Simulation summary

1. α-Al2O3 (R-3c), Be on Al's site, net spin 1 μB at charge 0 and 0 μB at charge -1: DD-r2SCAN (remark: such barriers missed their lab check, and real ones can be far lower) Marcus barrier for hole capture in charge state -1 0.06 eV
2. baddeleyite-type hafnium dioxide, N incorporated on the O sublattice paired with an O vacancy, 3-fold Hf-coordinated O site (mean distance 2.08 Å) and 3-fold Hf-coordinated O site (mean distance 2.08 Å), total magnetic moment 1 μB for q = +2 and 0 μB for q = +1, metastable configuration for q = +1: DD-r2SCAN (remark: one charge is never the lowest (negative U); such values missed their lab check) Franck–Condon shift dFC in charge state +2, from the geometry of charge state +1 1.24 eV, Huang–Rhys factor S for relaxation in charge state +2 from the geometry of charge state +1 38, effective vibrational energy ħΩ of the charge +2 state along the +2/+1 configuration coordinate 28 meV, Franck–Condon shift dFC in charge state +1, from the geometry of charge state +2 1.26 eV, Huang–Rhys factor S for relaxation in charge state +1 from the geometry of charge state +2 36, effective vibrational energy ħΩ of the charge +1 state along the +2/+1 configuration coordinate 30 meV
3. rhombohedral lanthanum aluminum oxide (R-3c), Mg incorporated on the Al sublattice paired with a H interstitial, lowest-energy configuration for each charge state: HSE06 (remark: rough, as the host's stress is far from linear; not checked against measurements) minimum principal component of the elastic dipole tensor, charge state -2, Fermi level at the valence band maximum (positive for expansion) 6.1 eV, second-largest principal value of the elastic dipole tensor Pij at q = -2 with the Fermi level at the valence band edge (positive sign for expansion) 21.5 eV, largest principal value of the elastic dipole tensor in charge state -2 with the Fermi level at the VBM (positive for lattice expansion) 30.2 eV
4. an O vacancy in amorphous In-Sc oxide (In:Sc = 5:1): HSE06 (relaxed in HSE06) (remark: a learned potential made the glass; not checked against measurements) standard deviation over sites of the lowest single-hop vacancy migration barrier, charge +2 0.41 eV